InSn2Sb (I-42d) by r2SCAN+rVV10 => permittivity at 633 nm (ε1) 13, permittivity at 633 nm (ε2) 15
Y3CuIn5 (P-62m) by r²SCAN => permittivity at 633 nm (ε1) 3.2, permittivity at 633 nm (ε2) 19
monoclinic Au2Sb2Sr3 (C2/m, no. 12) by r2SCAN+rVV10 => permittivity at 633 nm (ε1) 5.7, permittivity at 633 nm (ε2) 7.1
monoclinic ordered PtGe0.75Si0.25 (Pm, no. 6) by r²SCAN => permittivity at 633 nm (ε1) 8.0, permittivity at 633 nm (ε2) 18
orthorhombic B6Ti3V2 (Cmmm, no. 65) by r²SCAN => permittivity at 633 nm (ε1) 7.0, permittivity at 633 nm (ε2) 20
orthorhombic AlGa2Mo12Si (Pmmm, no. 47) by r²SCAN => permittivity at 633 nm (ε1) 4.5, permittivity at 633 nm (ε2) 32
hexagonal BSi2Ti6 (P-62m, no. 189) by r²SCAN => permittivity at 633 nm (ε1) -6.5, permittivity at 633 nm (ε2) 20
tetragonal Ge3Rh4SnSr2 (P-4m2, no. 115) by r²SCAN => permittivity at 633 nm (ε1) -6.4, permittivity at 633 nm (ε2) 12
tetragonal Gd2O2OsP2Ru (P-4m2, no. 115) by r²SCAN => permittivity at 633 nm (ε1) 15, permittivity at 633 nm (ε2) 14
monoclinic AsLa6S3Se2 (C2/m, no. 12) by r2SCAN+rVV10 => permittivity at 633 nm (ε1) -0.13, permittivity at 633 nm (ε2) 1.9
monoclinic Se6Ta2Zr (C2/m, no. 12) by r2SCAN+rVV10 => permittivity at 633 nm (ε1) -0.47, permittivity at 633 nm (ε2) 8.0
tetragonal Al2Ti (I4_1/amd, no. 141) by r²SCAN => permittivity at 633 nm (ε1) 0.56, permittivity at 633 nm (ε2) 22
Zr2In (C2/m) by r²SCAN => permittivity at 633 nm (ε1) 5.7, permittivity at 633 nm (ε2) 24
Ta3NbAu (P-1) by r²SCAN => permittivity at 633 nm (ε1) -8.1, permittivity at 633 nm (ε2) 24
monoclinic B2PRh6 (C2/m, no. 12) by r²SCAN => permittivity at 633 nm (ε1) -5.8, permittivity at 633 nm (ε2) 18
orthorhombic CGe2La3Y (Immm, no. 71) by r²SCAN => permittivity at 633 nm (ε1) 5.9, permittivity at 633 nm (ε2) 13
monoclinic BiCa8Pd2 (C2/m, no. 12) by r²SCAN => permittivity at 633 nm (ε1) -5.6, permittivity at 633 nm (ε2) 8.8
CrNiRuRh (Pmmm) by r²SCAN => permittivity at 633 nm (ε1) -2.1, permittivity at 633 nm (ε2) 48
rhombohedral Mg3Pd4 (R-3, no. 148) by r²SCAN => permittivity at 633 nm (ε1) -10, permittivity at 633 nm (ε2) 14
NbPt3 (Pmmn) by r²SCAN => permittivity at 633 nm (ε1) 16, permittivity at 633 nm (ε2) 29
orthorhombic Ba3Br2Si (Immm, no. 71) by r2SCAN+rVV10 => permittivity at 633 nm (ε1) 4.3, permittivity at 633 nm (ε2) 4.6
rhombohedral LaTe2Y (R3m, no. 160) by r2SCAN+rVV10 => permittivity at 633 nm (ε1) -0.72, permittivity at 633 nm (ε2) 3.8
orthorhombic Au2PdTe4 (Imma, no. 74) by r2SCAN+rVV10 => permittivity at 633 nm (ε1) -3.0, permittivity at 633 nm (ε2) 15
rhombohedral Hf4S8Sc (R-3m, no. 166) by r²SCAN => permittivity at 633 nm (ε1) 2.6, permittivity at 633 nm (ε2) 2.1